{"formula": "Sr2TiPtO6", "sg": "P4/mcc", "xc": "optB88-vdW", "density of states within about 0.4 eV of the Fermi level [states/eV per atom]": 0.297}